Relaxed structures from a DFT study of Ta on Ga's site in Ga3AlP4 (P-43m)

They can include metastable forms and reference structures, such as a clean host or a free molecule. Learned potentials proposed many of the starting structures, and made any amorphous part.

A periodic cell (Al6Ga17P24Ta, charge +2), relaxed in r2SCAN with forces of up to 0.16 eV/Å left:
48
Lattice="-5.4595 -5.4595 5.4595 -5.4595 5.4595 5.4595 -5.4595 0 -10.9189" pbc="T T T"
P -6.847 1.343 -6.809
Ga -8.142 -2.675 -5.504
Al -5.406 -0.019 -5.434
Ga -8.232 2.784 -5.416
P -9.533 -4.11 -4.107
P -6.807 -1.364 -4.094
P -9.556 1.367 -4.094
Ga -8.131 0.048 -2.775
Ta -10.919 -2.711 -2.725
Ga -2.727 -0.02 -2.731
Ga -10.916 2.741 -2.73
Ga -5.452 2.723 -2.724
P -4.086 -1.37 -1.362
P -12.278 1.368 -1.364
P -6.811 1.367 -1.358
P -9.547 4.078 -1.359
P -9.514 -1.334 -1.334
Al -10.94 0.038 0.039
Al -5.456 -0.014 -0.01
Al -0.051 -0.019 -0.024
Ga -8.18 2.716 0.008
Ga -8.132 -2.778 0.05
P -9.544 -4.094 1.378
P -12.274 -1.364 1.372
P -6.813 -1.357 1.372
P -9.537 1.365 1.374
P -4.111 1.367 1.361
P -6.827 4.088 1.362
Ga -5.462 -2.738 2.724
Ga -8.187 -0.012 2.731
Ga -2.769 -0.039 2.667
Ga -10.894 2.73 2.733
Ga -5.477 2.727 2.724
Ga -13.604 -0.037 2.793
P -6.83 -4.095 4.081
P -9.562 -1.356 4.089
P -4.102 -1.365 4.091
P -12.26 1.369 4.095
P -6.834 1.365 4.086
P -4.112 4.096 4.095
Ga -8.241 -2.778 5.406
Al -5.434 0.037 5.423
Al -10.92 -0.012 5.469
Ga -8.195 2.716 5.451
P -6.858 -1.338 6.797
P -9.561 1.367 6.819
P -6.827 4.077 6.818
Ga -8.243 0.046 8.234

A periodic cell (Al6Ga17P24Ta, atomic moments summing to 1.3 μB), relaxed in r2SCAN with forces of up to 0.17 eV/Å left:
48
Lattice="-5.4595 -5.4595 5.4595 -5.4595 5.4595 5.4595 -5.4595 0 -10.9189" pbc="T T T"
P -6.87 1.318 -6.777
Ga -8.16 -2.721 -5.482
Al -5.447 -0.018 -5.441
Ga -8.215 2.736 -5.437
P -9.506 -4.139 -4.139
P -6.814 -1.374 -4.085
P -9.56 1.363 -4.086
Ta -10.918 -2.722 -2.728
Ga -8.154 0.027 -2.739
Ga -2.729 -0.013 -2.73
Ga -10.917 2.732 -2.729
P -4.096 -1.366 -1.359
P -12.273 1.364 -1.371
P -6.804 1.378 -1.365
P -9.549 4.088 -1.362
P -9.5 -1.314 -1.319
Ga -8.163 -2.737 0.024
Al -10.914 0.024 0.02
Al -5.457 0 0.002
Ga -8.183 2.726 0
P -9.542 -4.1 1.368
P -12.271 -1.371 1.358
P -6.814 -1.361 1.377
P -9.546 1.378 1.379
P -4.093 1.36 1.361
P -6.818 4.093 1.36
Ga -10.908 -2.73 2.718
Ga -5.465 -2.731 2.741
Ga -13.626 -0.024 2.734
Ga -8.186 -0.002 2.729
Ga -2.747 -0.026 2.726
Ga -10.916 2.726 2.742
Ga -5.457 2.727 2.717
P -6.833 -4.1 4.089
P -9.559 -1.36 4.082
P -4.104 -1.371 4.103
P -12.279 1.361 4.1
P -6.826 1.377 4.081
P -4.101 4.088 4.087
Ga -8.211 -2.738 5.434
Al -5.46 0.024 5.442
Al -5.469 5.443 5.443
Al -10.918 -0.001 5.458
Ga -8.191 2.726 5.459
P -6.876 -1.315 6.779
P -9.57 1.378 6.823
P -6.825 4.088 6.822
Ga -8.219 0.028 8.197

A periodic cell (Al6Ga17P24Ta, charge -2), relaxed in r2SCAN:
48
Lattice="-5.4595 -5.4595 5.4595 -5.4595 5.4595 5.4595 -5.4595 0 -10.9189" pbc="T T T"
P -6.82 -1.361 -9.545
Ga -8.2 -0.011 -8.167
P -9.559 -1.372 -6.807
P -6.862 1.363 -6.792
Ga -8.151 -2.728 -5.472
Al -5.462 0.001 -5.466
Al -10.91 -5.451 -5.449
Al -10.924 -0.006 -5.447
Ga -8.222 2.736 -5.443
P -9.519 -4.085 -4.118
P -6.794 -1.365 -4.096
P -9.567 1.359 -4.081
Ta -10.925 -2.73 -2.726
Ga -8.172 0.001 -2.735
Ga -2.729 -0.014 -2.73
Ga -10.917 2.725 -2.727
P -9.519 -1.358 -1.351
P -12.268 1.356 -1.376
P -6.802 1.38 -1.38
P -9.551 4.102 -1.375
P -4.096 -1.365 -1.349
Ga -8.161 -2.73 0.01
Al -10.9 -0.002 -0.014
Al -5.459 0.009 0.005
Ga -8.189 2.728 -0.015
P -12.274 -1.369 1.344
P -9.532 -4.105 1.359
P -6.812 -1.362 1.38
P -9.553 1.37 1.371
P -4.098 1.359 1.355
P -6.82 4.089 1.357
Ga -10.907 -2.727 2.699
Ga -13.629 -0.002 2.703
Ga -8.189 -0.001 2.729
Ga -10.916 2.725 2.743
Ga -5.454 2.723 2.723
Ga -5.471 -2.725 2.755
P -6.842 -4.106 4.095
P -9.569 -1.365 4.078
P -12.269 1.356 4.109
P -6.821 1.364 4.093
P -4.117 4.098 4.101
Ga -8.209 -2.73 5.436
Al -10.916 0.005 5.461
Ga -8.184 2.728 5.473
P -6.86 -1.356 6.803
P -9.574 1.383 6.84
Ga -8.201 0.006 8.188

A periodic cell (Al6Ga17P24Ta, charge -2, atomic moments summing to 1.1 μB), relaxed in r2SCAN with forces of up to 0.13 eV/Å left:
48
Lattice="-5.4595 -5.4595 5.4595 -5.4595 5.4595 5.4595 -5.4595 0 -10.9189" pbc="T T T"
P -6.826 -1.36 -9.549
P -9.578 -1.384 -6.798
P -6.897 1.311 -6.743
Ga -8.157 -2.732 -5.48
Al -10.919 0.002 -5.441
Al -5.453 -0.016 -5.444
Ga -8.22 2.74 -5.439
P -9.508 -4.111 -4.148
P -6.818 -1.372 -4.09
P -9.564 1.363 -4.071
Ta -10.938 -2.79 -2.703
Ga -8.171 0.006 -2.715
Ga -2.728 -0.001 -2.731
Ga -10.917 2.727 -2.729
P -4.1 -1.362 -1.362
P -9.53 -1.348 -1.351
P -12.267 1.356 -1.391
P -6.789 1.395 -1.375
P -9.55 4.102 -1.37
Ga -8.16 -2.716 -0.008
Al -10.907 0.004 -0.018
Al -5.456 0.016 -0.001
Ga -8.181 2.736 -0.015
P -9.529 -4.098 1.35
P -12.257 -1.377 1.345
P -6.816 -1.346 1.374
P -9.551 1.38 1.363
P -4.098 1.354 1.37
P -6.813 4.099 1.36
Ga -10.886 -2.723 2.706
Ga -13.626 -0.019 2.696
Ga -8.183 0.027 2.726
Ga -10.92 2.724 2.734
Ga -5.456 2.726 2.725
Ga -5.482 -2.727 2.751
Ga -2.76 -0.035 2.755
P -6.844 -4.098 4.105
P -9.551 -1.343 4.083
P -12.274 1.352 4.092
P -6.817 1.377 4.094
P -4.101 4.094 4.092
Ga -8.208 -2.714 5.463
Al -10.917 0.014 5.458
Ga -8.189 2.734 5.466
Al -5.459 5.454 5.453
P -6.829 -1.355 6.806
P -9.579 1.393 6.829
Ga -8.198 0.003 8.161

A periodic cell (Al6Ga17P24Ta, charge -1, atomic moments summing to 0.7 μB), relaxed in r2SCAN with forces of up to 0.15 eV/Å left:
48
Lattice="-5.4595 -5.4595 5.4595 -5.4595 5.4595 5.4595 -5.4595 0 -10.9189" pbc="T T T"
Ga -8.202 -0.023 -8.166
P -6.852 1.335 -6.782
Ga -8.163 -2.73 -5.473
Al -5.449 -0.013 -5.45
Ga -8.212 2.728 -5.446
P -9.524 -4.121 -4.132
P -6.807 -1.37 -4.091
P -9.559 1.363 -4.083
P -12.283 4.09 -4.091
Ta -10.919 -2.723 -2.728
Ga -8.157 0.018 -2.726
Ga -2.728 -0.01 -2.73
Ga -10.918 2.725 -2.729
P -4.096 -1.367 -1.359
P -12.277 1.363 -1.375
P -6.79 1.386 -1.374
P -9.551 4.091 -1.368
P -9.515 -1.328 -1.332
Ga -8.161 -2.729 0.006
Al -10.913 0.017 0.003
Al -5.455 0.004 0.003
Ga -8.183 2.727 -0.012
P -12.265 -1.374 1.348
P -9.531 -4.103 1.358
P -6.817 -1.358 1.375
P -9.546 1.376 1.373
P -4.096 1.355 1.366
P -6.819 4.091 1.361
Ga -10.895 -2.724 2.704
Ga -13.63 -0.021 2.707
Ga -8.188 -0.002 2.729
Ga -10.917 2.725 2.738
Ga -5.457 2.724 2.722
Ga -5.48 -2.724 2.755
P -6.841 -4.104 4.099
P -9.558 -1.359 4.087
P -4.11 -1.374 4.112
P -12.275 1.354 4.096
P -6.827 1.373 4.087
P -4.105 4.09 4.091
Ga -8.209 -2.73 5.45
Al -10.921 0.003 5.459
Al -5.46 0.016 5.458
Ga -8.191 2.727 5.47
Al -5.465 5.447 5.453
P -6.859 -1.33 6.791
P -9.584 1.388 6.832
Ga -8.216 0.02 8.18

A periodic cell (Al6Ga17P24Ta, charge -1, atomic moments summing to 1.6 μB), relaxed in r2SCAN with forces of up to 0.15 eV/Å left:
48
Lattice="-5.4595 -5.4595 5.4595 -5.4595 5.4595 5.4595 -5.4595 0 -10.9189" pbc="T T T"
P -6.824 -1.357 -9.552
P -6.919 1.293 -6.726
Ga -8.154 -2.727 -5.49
Al -10.917 0.007 -5.455
Al -5.457 -0.02 -5.43
Ga -8.222 2.742 -5.427
P -9.488 -4.12 -4.161
P -6.827 -1.379 -4.082
P -9.565 1.361 -4.071
Ta -10.946 -2.805 -2.702
Ga -5.462 -2.735 -2.721
Ga -8.173 0.008 -2.72
Ga -2.728 -0.004 -2.73
Ga -10.916 2.73 -2.729
P -4.099 -1.363 -1.36
P -12.263 1.357 -1.391
P -6.802 1.392 -1.37
P -9.551 4.102 -1.364
P -9.525 -1.342 -1.348
Ga -8.173 -2.717 0.007
Al -10.907 0.004 -0.009
Al -5.46 0.014 -0.003
Ga -8.184 2.736 -0.004
P -9.539 -4.095 1.362
P -12.266 -1.373 1.353
P -6.814 -1.35 1.375
P -9.553 1.38 1.367
P -4.092 1.361 1.36
P -6.814 4.099 1.358
Ga -10.9 -2.724 2.718
Ga -5.469 -2.733 2.738
Ga -13.628 -0.016 2.716
Ga -8.18 0.027 2.726
Ga -2.761 -0.031 2.737
Ga -5.451 2.731 2.718
P -6.835 -4.096 4.096
P -4.112 -1.383 4.109
P -9.551 -1.345 4.08
P -12.281 1.36 4.1
P -6.813 1.384 4.087
P -4.093 4.091 4.088
Ga -8.2 -2.715 5.447
Al -10.913 0.012 5.459
Ga -8.184 2.736 5.458
P -6.838 -1.339 6.792
P -9.562 1.386 6.823
Ga -8.194 0.004 8.172
Al -10.913 -0.006 10.904

A periodic cell (Al6Ga17P24Ta, charge +1, atomic moments summing to 0.7 μB), relaxed in r2SCAN with forces of up to 0.20 eV/Å left:
48
Lattice="-5.4595 -5.4595 5.4595 -5.4595 5.4595 5.4595 -5.4595 0 -10.9189" pbc="T T T"
P -6.867 1.32 -6.815
Ga -8.149 -2.702 -5.494
Al -5.414 -0.014 -5.454
Ga -8.217 2.752 -5.434
P -9.493 -4.139 -4.108
P -6.8 -1.365 -4.105
P -9.554 1.364 -4.092
Ga -8.124 0.043 -2.765
Ta -10.907 -2.719 -2.728
Ga -2.723 -0.02 -2.734
Ga -10.915 2.734 -2.733
P -4.087 -1.373 -1.368
P -9.476 -1.323 -1.351
P -12.274 1.362 -1.37
P -6.796 1.377 -1.368
P -9.538 4.079 -1.37
Ga -8.137 -2.766 0.026
Al -10.919 0.017 0.011
Al -5.452 -0.009 -0.011
Ga -8.174 2.721 0
P -9.535 -4.1 1.366
P -12.256 -1.381 1.35
P -6.813 -1.36 1.366
P -9.532 1.36 1.363
P -4.097 1.356 1.359
P -6.813 4.084 1.364
Ga -10.895 -2.735 2.722
Ga -5.471 -2.739 2.727
Ga -8.18 -0.009 2.728
Ga -2.764 -0.046 2.702
Ga -10.897 2.724 2.721
Ga -5.457 2.72 2.726
Ga -13.594 -0.047 2.752
P -6.83 -4.102 4.088
P -9.552 -1.36 4.085
P -4.112 -1.382 4.097
P -12.256 1.358 4.088
P -6.824 1.363 4.088
P -4.101 4.095 4.096
Ga -8.219 -2.758 5.425
Al -5.442 0.018 5.441
Al -5.486 5.445 5.446
Al -10.913 -0.01 5.463
Ga -8.19 2.718 5.452
P -6.877 -1.326 6.809
P -9.568 1.377 6.819
P -6.826 4.08 6.818
Ga -8.236 0.042 8.211

A periodic cell (Al12Ga35P48Ta, charge +2), relaxed in r2SCAN:
96
Lattice="5.4595 10.9189 5.4595 5.4595 5.4595 -10.9189 -5.4595 10.9189 -5.4595" pbc="T T T"
Ga 2.778 16.338 -13.593
P 4.091 12.279 -12.28
P 1.363 15.001 -12.284
Ga 2.741 13.649 -10.908
Al 0.039 16.352 -10.884
Ga 2.778 19.066 -10.872
P 4.084 9.563 -9.55
P 1.357 12.284 -9.565
P -1.371 15.016 -9.557
P 4.096 15.021 -9.553
P 4.097 20.487 -9.551
P 1.364 17.749 -9.54
Ta 5.464 8.168 -8.182
Ga 0.004 13.664 -8.185
Ga 5.463 13.668 -8.187
Ga 2.739 16.378 -8.18
Ga 0.001 19.111 -8.171
Ga 5.458 19.096 -8.19
Ga 2.726 21.839 -8.182
Ga 5.458 24.552 -8.19
Ga 2.687 10.977 -8.136
P 4.06 6.811 -6.796
P 1.344 9.565 -6.828
P 6.843 9.577 -6.825
P -1.369 12.284 -6.832
P 4.101 12.304 -6.82
P 1.367 15.021 -6.824
P 6.825 15.023 -6.825
P 4.09 17.752 -6.82
P 1.366 20.477 -6.825
P 6.821 20.486 -6.83
P 4.092 23.206 -6.823
Ga 8.179 13.646 -5.472
Ga -2.68 13.715 -5.512
Ga 2.727 13.662 -5.451
Al 0.016 16.394 -5.463
Al 5.444 16.373 -5.47
Al 10.88 16.354 -5.49
Ga 2.726 19.113 -5.458
Ga 8.143 19.063 -5.509
Al 5.446 21.833 -5.46
Ga 2.68 8.256 -5.408
Al -0.008 10.935 -5.447
Al 5.425 10.95 -5.43
P 1.354 6.824 -4.104
P -1.367 9.55 -4.098
P 4.097 9.563 -4.077
P -4.059 12.274 -4.118
P 1.366 12.29 -4.099
P 6.829 12.286 -4.097
P -1.346 15.023 -4.094
P 4.092 15.022 -4.093
P 9.554 15.002 -4.098
P 1.369 17.75 -4.093
P 6.802 17.751 -4.1
P 4.088 20.48 -4.093
Ga 8.142 16.337 -2.785
Ga -2.679 16.438 -2.781
Ga 2.738 5.477 -2.735
Ga 0.006 8.197 -2.72
Ga 2.727 10.937 -2.72
Ga 5.446 13.646 -2.736
Ga 0.02 13.653 -2.729
Ga 2.729 16.383 -2.728
Ga 0 19.112 -2.74
Ga 5.438 19.113 -2.73
Ga 2.719 21.841 -2.737
P 1.36 4.105 -1.384
P 4.094 6.827 -1.361
P 1.369 9.563 -1.367
P -1.341 12.287 -1.361
P 4.099 12.287 -1.359
P 1.37 15.017 -1.368
P 6.824 15.01 -1.369
P -1.354 17.748 -1.354
P 4.095 17.747 -1.365
P 1.363 20.478 -1.363
Al 0.04 5.491 -0.023
Ga 2.739 8.203 -0.007
Al 0.018 10.915 0.015
Al 5.46 10.917 -0.002
Ga 8.188 13.644 -0.001
Ga 2.734 13.653 -0.004
Al 0.013 16.372 -0.002
Al 5.451 16.376 -0.012
Ga 2.726 19.105 -0.004
P 1.364 6.846 1.361
P 4.095 9.56 1.364
P 1.372 12.294 1.362
P 6.82 12.286 1.359
P 4.094 15.021 1.362
P 1.364 17.748 1.36
Ga 2.724 10.916 2.719
Ga 5.46 13.652 2.711
Ga 2.73 16.38 2.721
P 4.097 12.29 4.079

A periodic cell (Al12Ga35P48Ta, atomic moments summing to 1.2 μB), relaxed in r2SCAN:
96
Lattice="5.4595 10.9189 5.4595 5.4595 5.4595 -10.9189 -5.4595 10.9189 -5.4595" pbc="T T T"
Ga 0 13.651 -13.648
P 1.367 15.017 -12.285
Ga 2.73 13.65 -10.919
Al 0 16.361 -10.902
Ga 2.753 19.106 -10.898
P 4.059 9.589 -9.584
P 1.354 12.294 -9.562
P 4.093 15.018 -9.554
P 1.363 17.746 -9.556
P -1.37 15.009 -9.544
P 4.103 20.483 -9.546
Ga 0 8.191 -8.189
Ta 5.463 8.184 -8.185
Ga -2.727 10.924 -8.192
Ga 2.709 10.943 -8.184
Ga 5.459 13.649 -8.189
Ga 0 13.652 -8.19
Ga 2.729 16.382 -8.189
Ga 5.459 19.108 -8.188
Ga 2.728 21.842 -8.186
P 4.057 6.79 -6.784
P 1.362 9.559 -6.826
P 6.865 9.595 -6.79
P -1.35 12.282 -6.833
P 4.095 12.288 -6.821
P 1.365 15.016 -6.828
P 6.822 15.018 -6.827
P 4.096 17.745 -6.824
P 1.363 20.475 -6.826
P 6.815 20.48 -6.833
P 4.094 23.208 -6.822
Ga 2.727 2.73 -5.456
Al -0.005 5.459 -5.455
Ga -2.727 8.19 -5.462
Al 0.003 10.918 -5.459
Ga -2.707 13.653 -5.481
Ga 2.729 13.651 -5.46
Ga 8.189 13.652 -5.46
Al 0.002 16.377 -5.462
Al 5.457 16.377 -5.459
Ga 2.73 19.108 -5.461
Ga 8.169 19.106 -5.478
Al 5.455 21.838 -5.46
Ga 2.706 8.193 -5.439
Al 5.458 10.934 -5.442
P 1.352 6.822 -4.083
P -1.353 9.547 -4.1
P 4.091 9.559 -4.094
P -4.055 12.25 -4.132
P 1.363 12.287 -4.097
P 6.823 12.297 -4.088
P -1.362 15.019 -4.097
P 4.092 15.016 -4.094
P 9.551 15.016 -4.095
P 1.363 17.744 -4.101
P 6.817 17.745 -4.099
P 4.093 20.475 -4.096
Ga -0.001 2.731 -2.728
Ga -2.731 5.462 -2.73
Ga 2.728 5.461 -2.726
Ga -0.001 8.189 -2.726
Ga 5.457 8.19 -2.731
Ga -2.706 10.903 -2.728
Ga 2.728 10.921 -2.728
Ga 0 13.65 -2.73
Ga 5.452 13.649 -2.725
Ga -2.705 16.404 -2.733
Ga 2.73 16.382 -2.73
Ga 8.168 16.363 -2.73
Ga 0.006 19.111 -2.736
P 1.364 4.098 -1.366
P -1.367 6.832 -1.368
P 4.097 6.825 -1.364
P 1.363 9.557 -1.366
P -1.357 12.285 -1.361
P 4.093 12.283 -1.362
P 1.365 15.017 -1.367
P 6.811 15.008 -1.36
P 4.098 17.744 -1.365
P -1.349 17.757 -1.36
P 1.37 20.471 -1.377
Al 0.004 5.474 -0.013
Ga 2.73 8.191 -0.001
Al 0.003 10.918 0.002
Al 5.459 10.918 0
Ga 2.728 13.649 0
Al 0.006 16.379 0.001
Al 0 21.82 -0.015
P 1.365 6.83 1.361
P 4.095 9.557 1.363
P 1.363 12.287 1.365
P 6.819 12.285 1.364
P 4.091 15.014 1.366
P 1.364 17.749 1.362
Ga 2.731 10.921 2.73
P 4.096 12.284 4.096

A periodic cell (Al12Ga35P48Ta, charge -1, atomic moments summing to 0.7 μB), relaxed in r2SCAN:
96
Lattice="5.4595 10.9189 5.4595 5.4595 5.4595 -10.9189 -5.4595 10.9189 -5.4595" pbc="T T T"
Ga 2.73 10.921 -13.645
Ga 0.002 13.656 -13.647
P 1.37 15.017 -12.284
Al -0.002 10.921 -10.918
Ga 2.728 13.645 -10.921
Al -0.005 16.374 -10.928
Ga 2.75 19.112 -10.909
P 4.058 9.602 -9.602
P 1.35 12.3 -9.562
P -1.366 15.022 -9.555
P 4.095 15.018 -9.557
P 1.362 17.744 -9.562
P 6.819 17.74 -9.556
P 4.106 20.484 -9.549
Ga 2.725 5.442 -8.164
Ga 0.005 8.187 -8.19
Ta 5.463 8.231 -8.197
Ga -2.718 10.927 -8.19
Ga 2.702 10.93 -8.192
Ga 5.458 13.642 -8.193
Ga -0.001 13.657 -8.201
Ga 2.727 16.382 -8.194
Ga 5.459 19.109 -8.191
Ga 2.729 21.844 -8.19
P 4.097 6.815 -6.825
P 1.364 9.55 -6.822
P 6.861 9.602 -6.784
P -1.333 12.284 -6.84
P 4.091 12.284 -6.825
P 1.366 15.017 -6.833
P 6.821 15.016 -6.829
P 4.099 17.741 -6.826
P 9.557 17.739 -6.819
P 1.363 20.474 -6.83
P 6.809 20.479 -6.834
P 4.095 23.209 -6.823
Ga 2.727 2.734 -5.455
Ga -2.722 8.195 -5.462
Ga 2.717 8.155 -5.455
Al -5.453 10.912 -5.451
Al 0.014 10.911 -5.471
Ga -2.712 13.622 -5.469
Ga 2.728 13.646 -5.465
Ga 8.191 13.652 -5.459
Al 0 16.372 -5.465
Al 5.462 16.377 -5.454
Ga 2.731 19.106 -5.463
Ga 8.169 19.109 -5.471
Al -0.009 5.456 -5.446
Al 5.452 10.924 -5.446
P 1.346 6.813 -4.074
P -1.337 9.548 -4.107
P 4.085 9.551 -4.102
P -4.083 12.267 -4.1
P 1.364 12.284 -4.1
P 6.816 12.295 -4.091
P -1.356 15.016 -4.105
P 4.091 15.013 -4.096
P 9.552 15.014 -4.096
P 1.361 17.745 -4.104
P 6.821 17.735 -4.093
P 4.095 20.472 -4.099
Ga -2.716 10.901 -2.752
Ga -0.001 2.729 -2.721
Ga 2.727 5.452 -2.723
Ga 0.001 8.183 -2.732
Ga 5.456 8.189 -2.739
Ga 2.728 10.91 -2.734
Ga 0 13.646 -2.734
Ga 5.451 13.647 -2.721
Ga -2.696 16.392 -2.725
Ga 2.73 16.381 -2.733
Ga 0.013 19.119 -2.73
P 1.37 4.089 -1.362
P -1.361 6.835 -1.37
P 4.099 6.826 -1.367
P 1.362 9.551 -1.366
P -1.359 12.281 -1.368
P 4.09 12.276 -1.366
P 1.365 15.016 -1.368
P 6.798 15.006 -1.354
P 4.098 17.741 -1.365
P -1.34 17.763 -1.362
P 1.373 20.484 -1.371
Al 0.008 5.468 -0.019
Ga 2.731 8.185 0
Al -0.001 10.915 -0.007
Al 5.461 10.918 -0.001
Ga 2.727 13.643 -0.001
Al 0.009 16.383 0.001
P 1.369 6.824 1.361
P 4.098 9.556 1.362
P 6.819 12.286 1.365
P 4.086 15.008 1.368
P 1.368 17.752 1.364
Ga 2.735 10.921 2.732

A periodic cell (Al12Ga35P48Ta, charge +1, atomic moments summing to 0.7 μB), relaxed in r2SCAN:
96
Lattice="5.4595 10.9189 5.4595 5.4595 5.4595 -10.9189 -5.4595 10.9189 -5.4595" pbc="T T T"
P 4.095 12.277 -12.275
P 1.366 15.009 -12.284
Ga 2.736 13.649 -10.911
Al 0.02 16.369 -10.907
Ga 2.77 19.087 -10.884
P 4.056 9.577 -9.552
P 1.351 12.296 -9.561
P -1.371 15.023 -9.56
P 4.097 15.02 -9.555
P 1.363 17.75 -9.553
P 4.105 20.487 -9.55
Ta 5.466 8.178 -8.184
Ga -2.731 10.927 -8.192
Ga 2.692 10.965 -8.162
Ga 0.002 13.669 -8.191
Ga 5.462 13.659 -8.188
Ga 2.736 16.381 -8.187
Ga 5.46 19.103 -8.189
Ga 2.729 21.84 -8.187
Ga 5.458 24.562 -8.189
P 4.037 6.803 -6.813
P 1.35 9.565 -6.827
P 6.874 9.585 -6.82
P -1.356 12.289 -6.833
P 4.098 12.298 -6.821
P 1.367 15.025 -6.827
P 6.826 15.021 -6.826
P 4.093 17.75 -6.824
P 1.365 20.477 -6.828
P 6.815 20.484 -6.829
P 4.093 23.207 -6.823
Ga -2.727 8.189 -5.46
Al 0 10.929 -5.451
Ga 8.187 13.648 -5.469
Ga -2.691 13.685 -5.497
Ga 2.728 13.659 -5.457
Al 0.012 16.391 -5.462
Al 5.45 16.375 -5.467
Al 10.901 16.37 -5.468
Ga 2.73 19.113 -5.46
Ga 8.156 19.088 -5.49
Al 5.45 21.839 -5.457
Ga 2.688 8.221 -5.426
Al 5.44 10.933 -5.449
P 1.35 6.818 -4.094
P -1.35 9.544 -4.096
P 4.093 9.559 -4.092
P -4.032 12.264 -4.106
P 1.366 12.291 -4.098
P 6.826 12.283 -4.103
P -1.349 15.024 -4.099
P 4.091 15.02 -4.096
P 9.552 15.01 -4.096
P 6.807 17.747 -4.103
P 1.369 17.753 -4.094
P 4.091 20.479 -4.093
Ga 8.145 16.342 -2.757
Ga -2.682 16.427 -2.755
Ga 0.001 2.733 -2.736
Ga -2.73 5.46 -2.731
Ga 2.734 5.47 -2.732
Ga 0.008 8.188 -2.72
Ga 5.459 8.193 -2.725
Ga -2.684 10.884 -2.701
Ga 2.728 10.928 -2.726
Ga 5.447 13.642 -2.738
Ga 0.011 13.653 -2.729
Ga 2.731 16.384 -2.729
Ga 0.01 19.122 -2.732
Ga 5.45 19.111 -2.731
P 1.363 4.102 -1.373
P 4.098 6.828 -1.364
P 1.37 9.558 -1.366
P -1.344 12.286 -1.358
P 4.096 12.284 -1.363
P 1.37 15.018 -1.368
P 6.809 15.001 -1.368
P 4.097 17.747 -1.365
P -1.341 17.758 -1.357
P 1.371 20.487 -1.359
Al 0.026 5.475 -0.006
Ga 2.738 8.198 -0.003
Al 0.015 10.917 0.008
Al 5.462 10.919 -0.002
Ga 8.186 13.647 0
Ga 2.732 13.65 -0.003
Al 0.014 16.379 0
Al 5.45 16.373 -0.005
P 1.368 6.839 1.363
P 4.099 9.561 1.365
P 1.37 12.291 1.365
P 6.82 12.287 1.363
P 4.092 15.015 1.366
P 1.368 17.75 1.365
Ga 2.731 10.92 2.726
P 4.099 12.29 4.093

A periodic cell (Al6Ga17P24Ta, charge +2), relaxed in HSE06 with forces of up to 0.18 eV/Å left:
48
Lattice="-5.4595 -5.4595 5.4595 -5.4595 5.4595 5.4595 -5.4595 0 -10.9189" pbc="T T T"
P -6.835 1.356 -6.823
Ga -8.146 -2.672 -5.496
Al -10.887 0.029 -5.488
Al -5.405 -0.012 -5.441
Ga -8.228 2.788 -5.423
P -9.548 -4.097 -4.09
P -6.799 -1.361 -4.097
P -9.551 1.369 -4.097
P -4.093 1.366 -4.076
Ga -8.135 0.042 -2.777
Ta -10.921 -2.709 -2.723
Ga -2.727 -0.018 -2.729
Ga -10.916 2.74 -2.731
Ga -5.451 2.727 -2.711
P -4.089 -1.368 -1.361
P -12.28 1.374 -1.362
P -6.816 1.36 -1.356
P -9.55 4.079 -1.359
P -9.529 -1.347 -1.348
Ga -8.142 -2.784 0.045
Al -10.947 0.029 0.03
Al -5.454 -0.012 -0.008
Al -0.051 -0.012 -0.019
Ga -8.18 2.719 0.007
P -12.272 -1.367 1.375
P -6.822 -1.356 1.36
P -9.543 1.356 1.362
P -4.114 1.368 1.369
P -6.826 4.092 1.361
Ga -5.46 -2.732 2.711
Ga -8.187 -0.01 2.729
Ga -2.765 -0.038 2.668
Ga -10.89 2.727 2.729
Ga -5.485 2.727 2.729
Ga -13.608 -0.036 2.792
P -6.82 -4.092 4.076
P -9.551 -1.355 4.099
P -4.102 -1.367 4.089
P -12.26 1.369 4.092
P -6.83 1.354 4.097
P -4.117 4.099 4.096
Ga -8.233 -2.786 5.413
Ga -8.192 2.719 5.45
Al -10.921 -0.012 5.467
P -6.846 -1.351 6.81
P -9.556 1.361 6.814
P -6.823 4.079 6.818
Ga -8.238 0.044 8.236

A periodic cell (Al6Ga17P24Ta, charge +1, net moment 1 μB), relaxed in HSE06 with forces of up to 0.16 eV/Å left:
48
Lattice="-5.4595 -5.4595 5.4595 -5.4595 5.4595 5.4595 -5.4595 0 -10.9189" pbc="T T T"
P -6.863 1.332 -6.82
Ga -8.15 -2.705 -5.486
Al -10.9 0.009 -5.471
Al -5.417 -0.008 -5.461
Ga -8.21 2.761 -5.439
P -9.512 -4.119 -4.097
P -6.798 -1.359 -4.106
P -9.545 1.362 -4.101
P -12.279 4.079 -4.097
Ga -8.131 0.038 -2.759
Ta -10.921 -2.725 -2.729
Ga -2.72 -0.017 -2.731
Ga -10.905 2.731 -2.735
P -4.086 -1.373 -1.368
P -9.496 -1.341 -1.367
P -12.269 1.368 -1.371
P -6.793 1.374 -1.37
P -9.537 4.083 -1.368
Ga -8.144 -2.762 0.017
Al -10.922 0.009 0.004
Al -5.449 -0.009 -0.011
Al -0.026 -0.009 -0.005
Ga -8.176 2.716 -0.004
P -9.533 -4.102 1.361
P -12.249 -1.384 1.36
P -6.814 -1.36 1.359
P -9.545 1.357 1.358
P -4.106 1.356 1.369
P -6.82 4.089 1.356
Ga -10.882 -2.736 2.729
Ga -5.467 -2.734 2.722
Ga -13.604 -0.04 2.744
Ga -8.182 -0.007 2.723
Ga -2.758 -0.043 2.702
Ga -10.9 2.725 2.723
Ga -5.47 2.726 2.728
P -6.819 -4.098 4.088
P -9.541 -1.358 4.095
P -4.106 -1.382 4.099
P -12.26 1.353 4.086
P -6.821 1.353 4.094
P -4.109 4.098 4.096
Ga -8.217 -2.768 5.433
Al -10.912 -0.007 5.463
Ga -8.185 2.72 5.452
P -6.873 -1.34 6.815
P -9.561 1.372 6.82
Ga -8.228 0.037 8.214
